monoclinic ZrO$_2$ (P2$_1$/c), defect pair of a La-for-Zr substitution and an O-site vacancy, charge -1, on the O site with 3 Zr at 2.05 to 2.16 Å, atom: Zr with 6 O at 2.05 to 2.31 Å, 2.2 Å from the defect by r2SCAN ΔSCF (remark: such values missed their lab check, which had only other elements) -> initial-state contribution to the Zr 3d core-level shift relative to the perfect crystal -0.86 eV